Computed values

HfO2 in Pca21, C on O's site next to Mg on Hf's site, charge +4, at a 4-fold site of O, C1 symmetry / HSE06 at r²SCAN's lattice / average distance between the defect C atom and 3 neighboring O atoms: 1.282 Å / average distance between the defect Mg atom and 3 neighboring O atoms: 1.913 Å